DFT (r2SCAN) run on Al1 Au1 Ca1 Mg1 [C2/m], (001) slab, 22.7 Å film (remark: doubtful) finished: density of states N(E) averaged over approximately EF ± 0.2 eV = 0.483 states/eV per atom
r²SCAN+rVV10 run on Li2AgTlCl6 [R3], Al substituting for Tl, 1 in 4 finished: calculated HOMO-LUMO gap = 1.491 eV
optB86b-vdW run on Ga1 Ge1 Sb1 Se1 [P3m1], free-standing 2D crystal, 1 layer finished: energy of cleavage = 0.34 J m-2
MS-B86bl run on RhNiCu2 [R-3m] finished: magnetization M = 0.21 μ_B/atom